DFT results

1. dissociative ionization of gas-phase SnHCl by electron impact to give SnCl⁺ + H + 2e⁻: CCSD(T)//ωB97X-D3(BJ) (remark: not checked against measurements) thermochemical threshold energy at 0 K 9.68 eV
2. gas-phase ion-pair formation e⁻ + GaH(NEtMe) → Ga(NEtMe)⁺ + H⁻ + e⁻: CCSD(T)//ωB97X-D3(BJ) (remark: not checked against measurements) thermochemical threshold energy at 0 K 8.02 eV
3. gas-phase dissociative electron attachment e⁻ + YEtCl2 → YEtCl⁻ + Cl: PBE0-D3(BJ)//ωB97X-D3(BJ) (remark: not checked against measurements) thermochemical threshold energy at 0 K 4.38 eV
4. reaction Ga(SiH3)3(g) + e⁻ → Ga(SiH3)2⁺(g) + SiH3(g) + 2e⁻: CCSD(T)//ωB97X-D3(BJ) (remark: not checked against measurements) thermochemical threshold energy at 0 K 9.06 eV
5. gas-phase ion-pair formation e⁻ + Si(NH2)(NMe2)3 → Si(NMe2)3⁺ + NH2⁻ + e⁻: B2GP-PLYP-D3(BJ)//ωB97X-D3(BJ) (remark: not checked against measurements) thermochemical threshold energy at 0 K 8.84 eV
6. dissociative ionization of gas-phase ZrO(OH)2 by electron impact to give Zr(OH)2⁺ + O + 2e⁻: PBE0-D3(BJ)//ωB97X-D3(BJ) (remark: not checked against measurements) thermochemical threshold energy at 0 K 13.43 eV
7. Cl-loss channel forming IrH⁻ in DEA to gaseous IrHCl: CCSD(T)//ωB97X-D3(BJ) (remark: not checked against measurements) thermochemical threshold energy at 0 K 1.90 eV
8. gas-phase dissociative ionization e⁻ + GaH2(OMe) → GaH2 + OCH3⁺ (rearranged) + 2 e⁻: ωB97M-V//ωB97X-D3(BJ) (remark: not checked against measurements) thermochemical threshold energy at 0 K 11.12 eV
9. gas-phase dissociative electron attachment e⁻ + CoCp(CO)(PH3) → CoCp(PH3)⁻ + CO: B2GP-PLYP-D3(BJ)//ωB97X-D3(BJ) (remark: not checked against measurements; the double hybrid and the other functionals disagree; spin-contaminated; an electronic state is unsure) thermochemical threshold energy at 0 K 2.94 eV
10. gas-phase dissociative ionization e⁻ + AsH2Et → AsH2 + C2H5⁺ + 2 e⁻: PBE0-D3(BJ)//ωB97X-D3(BJ) (remark: not checked against measurements) thermochemical threshold energy at 0 K 10.67 eV
11. gas-phase dissociative ionization e⁻ + CuCp(py) → CuCp + pyridine⁺ + 2 e⁻, py: pyridine: r²SCAN-D4//ωB97X-D3(BJ) (remark: not checked against measurements) thermochemical threshold energy at 0 K 10.78 eV
12. gas-phase dissociative ionization e⁻ + Ru(allyl)2(CO) → Ru(allyl)(CO)⁺ + allyl + 2 e⁻: ωB97M-V//ωB97X-D3(BJ) (remark: not checked against measurements) thermochemical threshold energy at 0 K 9.75 eV
13. CHFCl + H⁻ channel of DEA to gaseous CH2FCl: B2GP-PLYP-D3(BJ)//ωB97X-D3(BJ) (remark: not checked against measurements) thermochemical threshold energy at 0 K 3.59 eV
14. the gas-phase dissociative electron attachment e⁻ + NHF2 → NF2 + H⁻: B2GP-PLYP-D3(BJ)//ωB97X-D3(BJ) (remark: not checked against measurements) thermochemical threshold energy at 0 K 2.49 eV
15. SiH(PH3) + H⁻ channel of DEA to gaseous SiH2(PH3): r²SCAN-D4//ωB97X-D3(BJ) (remark: not checked against measurements) thermochemical threshold energy at 0 K 2.37 eV
16. gas-phase dissociative electron attachment e⁻ + ZrCpH2 → ZrCpH⁻ + H: B2GP-PLYP-D3(BJ)//ωB97X-D3(BJ) (remark: not checked against measurements; a ground state's spin is unsure) thermochemical threshold energy at 0 K 2.43 eV
17. gas-phase dissociative electron attachment e⁻ + RuCpCl(CO) → RuCl(CO)⁻ + Cp: PBE0-D3(BJ)//ωB97X-D3(BJ) (remark: not checked against measurements) thermochemical threshold energy at 0 K 1.47 eV
18. the gas-phase dissociative ionization e⁻ + Mo(EtCp)(NO) → Mo(NO) + EtCp⁺ + 2 e⁻: B2GP-PLYP-D3(BJ)//ωB97X-D3(BJ) (remark: not checked against measurements; a ground state's spin is unsure; spin-contaminated) thermochemical threshold energy at 0 K 11.66 eV
19. the gas-phase dissociative ionization e⁻ + AsO2 → AsO + O⁺ + 2 e⁻: B2GP-PLYP-D3(BJ)//ωB97X-D3(BJ) (remark: not checked against measurements) thermochemical threshold energy at 0 K 17.22 eV
20. gas-phase dissociative ionization e⁻ + RuCpCl(CO)2 → RuCpCl(CO) + CO⁺ + 2 e⁻: B2GP-PLYP-D3(BJ)//ωB97X-D3(BJ) (remark: not checked against measurements) thermochemical threshold energy at 0 K 15.71 eV
21. gas-phase dissociative electron attachment e⁻ + MoO2Et → Mo(O)Et⁻ + O: PBE0-D3(BJ)//ωB97X-D3(BJ) (remark: not checked against measurements; a ground state's spin is unsure) thermochemical threshold energy at 0 K 5.79 eV
22. gas-phase dissociative electron attachment e⁻ + AlMe3(SMe2) → AlMe2(SMe2)⁻ + CH3: r²SCAN-D4//ωB97X-D3(BJ) (remark: not checked against measurements; a ground state's spin is unsure) thermochemical threshold energy at 0 K 3.08 eV
23. Cl-loss channel forming AlCl(NC4H8)⁻ in DEA to gaseous AlCl2(NC4H8), ligand: pyrrolidino: r²SCAN-D4//ωB97X-D3(BJ) (remark: not checked against measurements) thermochemical threshold energy at 0 K 3.43 eV
24. dissociative ionization of gas-phase SbCl3(PH3) by electron impact to give SbCl2(PH3)⁺ + Cl + 2e⁻: PBE0-D3(BJ)//ωB97X-D3(BJ) (remark: not checked against measurements) thermochemical threshold energy at 0 K 10.12 eV
25. gas-phase ion-pair formation e⁻ + SiH2(NHMe2) → SiH2⁻ + HNMe2⁺ + e⁻: r²SCAN-D4//ωB97X-D3(BJ) (remark: not checked against measurements) thermochemical threshold energy at 0 K 8.10 eV
26. EI fragmentation AlBr3(CO) + e⁻ → [CO]⁺ + AlBr3 + 2e⁻ (gas phase): ωB97M-V//ωB97X-D3(BJ) (remark: not checked against measurements) thermochemical threshold energy at 0 K 14.65 eV
27. EI fragmentation Rh(OH)2 + e⁻ → [OH]⁺ + Rh(OH) + 2e⁻ (gas phase): PBE0-D3(BJ)//ωB97X-D3(BJ) (remark: not checked against measurements) thermochemical threshold energy at 0 K 16.26 eV
28. RuCl2 + O⁻ channel of DEA to gaseous RuOCl2: ωB97M-V//ωB97X-D3(BJ) (remark: not checked against measurements; unsure, as CCSD(T) disagrees; a ground state's spin is unsure) thermochemical threshold energy at 0 K 2.57 eV
29. gas-phase dissociative ionization e⁻ + SiH3(NEtMe) → SiH2(NEtMe) + H⁺ + 2 e⁻: ωB97M-V//ωB97X-D3(BJ) (remark: not checked against measurements) thermochemical threshold energy at 0 K 17.25 eV
30. the gas-phase dissociative ionization e⁻ + NiH → Ni⁺ + H + 2 e⁻: PBE0-D3(BJ)//ωB97X-D3(BJ) (remark: not checked against measurements; the double hybrid and the other functionals disagree) thermochemical threshold energy at 0 K 10.51 eV
31. appearance of Cl⁺ from gaseous ZrF2Cl under electron impact (co-products: ZrF2 + 2 e⁻): B2GP-PLYP-D3(BJ)//ωB97X-D3(BJ) (remark: not checked against measurements; a ground state's spin is unsure) thermochemical threshold energy at 0 K 18.29 eV
32. gas-phase dissociative electron attachment e⁻ + Si(NH2)(OMe)3 → Si(NH2)(OMe)2 + OCH3⁻: r²SCAN-D4//ωB97X-D3(BJ) (remark: not checked against measurements) thermochemical threshold energy at 0 K 3.53 eV